First-principles data

CuInTeS (space group Cc, monoclinic) / PET-OMat-S (machine-learned potential) / ΔHf -0.37 eV/atom
LaTa2Ir2 (space group I4/mmm) / PET-OMat-S (machine-learned potential) / ΔHf -0.63 eV/atom